SiC (space group P63mc), Sn on Si's site at the Si core of the basal 90° Shockley partial, 4H polytype, Burgers vector 1/3⟨1-100⟩, line along ⟨11-20⟩, glide plane (0001), core structure: glide set, with the double-period reconstruction, one defect per 12.3 Å of line by r²SCAN => shortest interatomic distance from Sn in the bulk crystal (charge state 0) 2.09 Å, net charge on the tin atom from Löwdin population analysis, for the bulk defect with total charge 0 1.09 e, defect-induced volume change upon relaxation in the bulk, charge 0 9.6 Å^3